Computed values

Crystal, Symmetry, Case, Functional, Calculated smallest valence-to-conduction band gap at the same k-point [eV]
tetragonal Y3Si2N3O4, "I-4m2, #119", -, vdW-DF3-opt2, 2.288
monoclinic RbTlI2O6, "Pm, #6", lattice fixed to that of KRbI2O6, HSE12s, 4.099